Simulation summary

## low-density amorphous InGaZnO4 (5.53 g/cm³), O atom (neighbours Ga at 1.85 Å (which has 4 O), Zn at 1.87 Å (3 O), Ga at 2.13 Å (5 O), In at 2.28 Å (6 O)), defect-free, melt-quenched sample 3, broadened by 1 eV, energy scale aligned to the experimental peak of ZnO
LAK with a full core hole on r²SCAN geometries results
remark: such values missed their lab check; a learned potential made the glass
leading-edge position of the O K-edge XAS at σ_abs = 0.25 Mb: 532.63 eV
center of mass of the O K-edge XAS spectrum between 528 and 548 eV: 538.78 eV
E_peak (O K-edge XAS, peak 1 of 2): 534.4 eV
position of the 2nd of 2 oxygen K-edge absorption peaks: 538.7 eV